DFT results

According to r2SCAN, La interstitial in a-HfSiO<sub>4</sub> (charge state q = +1, lowest-energy site per supercell, averaged over supercells) (remark: this method missed its lab check; a learned potential made the glass; charge or spin leaves the guest in some cells) has a first-neighbour distance of the La atom of 2.41 Å.